{"formula": "NaMgF3 (sodium magnesium fluoride)", "sg": "Cmcm", "xc": "r2SCAN", "mean surface energy of the equilibrium morphology [J m⁻²]": 0.64, "equilibrium crystal shape (ECS) flatness": 1.04, "elongation of the Wulff polyhedron": 1.19, "formation energy ΔEf for a 5 nm crystallite [eV per atom]": -3.425}